Calculated properties

When MnFe3PtNi3(110) surface in P4mm (7.3 Å slab) is calculated with r2SCAN meta-GGA, the mean distance to the nearest neighbour is 2.454 Å, the distance between the film's outermost nuclei is 6.214 Å and the shortest distance between two atoms is 2.381 Å. We ran vdW-DF3-opt2 on neutral interstitial In (In_i) in MgLa2InN in P4/mmm (30-atom supercell) and found that its density of states within about 0.4 eV of the Fermi level is 0.477 states/eV per atom.